Computed values

We ran r²SCAN+rVV10 on C22H30MgO10 (P-1) and found that its formation enthalpy is -0.5 eV/atom. We ran r²SCAN+U on PbCoTc2O8 (C2/m) and found that its formation enthalpy is -1.5 eV/atom. We ran r²SCAN on Ni4RhPd4 (I4/mmm) and found that its formation enthalpy is 0.0 eV/atom. When Gd4Zn3Si5 (Pmm2) is calculated with r²SCAN, the formation enthalpy is -0.7 eV/atom. We ran r²SCAN+rVV10 on Bi6AtO12 (R-3) and found that its formation enthalpy is -1.1 eV/atom. When C28H36N2O4S2 (P-1) is calculated with r²SCAN+rVV10, the formation enthalpy is -0.2 eV/atom. When Rb2NaNpO4 (P2/m) is calculated with r²SCAN, the formation enthalpy is -2.4 eV/atom. We ran r²SCAN on Sr2Mg12Ga7 (P-3) and found that its formation enthalpy is -0.2 eV/atom. We ran r²SCAN on Sr2Pt4In3Sb (P-4m2) and found that its formation enthalpy is -0.8 eV/atom. We ran r²SCAN on RaSrN4 (C2) and found that its formation enthalpy is -0.6 eV/atom. We ran r²SCAN+rVV10 on Y6CuTe2 (P-62m) and found that its formation enthalpy is -0.8 eV/atom. We ran r²SCAN+rVV10 on K2PbThTe4 (P2/m) and found that its formation enthalpy is -1.2 eV/atom. We ran r²SCAN on ordered K2CdSn0.5Ge0.5 (Amm2) and found that its formation enthalpy is -0.2 eV/atom. We ran r²SCAN+rVV10 on AcCdBiO (P4/nmm) and found that its formation enthalpy is -1.9 eV/atom. When Ba2CuZnMn2F14 (C2/c) is calculated with r²SCAN+U, the formation enthalpy is -3.1 eV/atom. We ran r²SCAN+rVV10 on CsBa2I5 (Immm) and found that its formation enthalpy is -2.0 eV/atom. We ran r²SCAN on NaCeOsH6 (F-43m) and found that its formation enthalpy is -0.6 eV/atom. When Chevrel phase NpMo6Se8 (R-3) is calculated with r²SCAN, the formation enthalpy is -0.8 eV/atom. When YPd15Sn4 (P4/mmm) is calculated with r²SCAN, the formation enthalpy is -0.6 eV/atom. We ran r²SCAN+rVV10 on K2TiTeSe2 (Cmcm) and found that its formation enthalpy is -1.3 eV/atom. We ran r²SCAN on NpSi3 (Pm-3m) and found that its formation enthalpy is -0.3 eV/atom. We ran r²SCAN on V3Co3Ga2 (R3m) and found that its formation enthalpy is -0.2 eV/atom. When Sc2Cu3Ga (Fmmm) is calculated with r²SCAN, the formation enthalpy is -0.3 eV/atom. When Na2TlPuBr8 (P2/m) is calculated with r²SCAN+U, the formation enthalpy is -1.4 eV/atom. We ran r²SCAN on ordered Rb0.5K0.5LiS (P4mm) and found that its formation enthalpy is -1.4 eV/atom. When Tl3CeBi3Se8 (R-3m) is calculated with r²SCAN+rVV10, the formation enthalpy is -0.8 eV/atom. We ran r²SCAN+rVV10 on Rb2BaCd2Se4 (C2/m) and found that its formation enthalpy is -1.4 eV/atom. We ran r²SCAN on ZrNiAs (P63/mmc) and found that its formation enthalpy is -1.0 eV/atom. When K5NaO3 (C2/m) is calculated with r²SCAN, the formation enthalpy is -1.1 eV/atom. We ran r²SCAN+U on Ce3PuO4Cl4 (P4mm) and found that its formation enthalpy is -3.4 eV/atom. We ran r²SCAN on V3MnGa (C2/m) and found that its formation enthalpy is -0.2 eV/atom. When C13H17N3O (Cc) is calculated with r²SCAN+rVV10, the formation enthalpy is -0.1 eV/atom.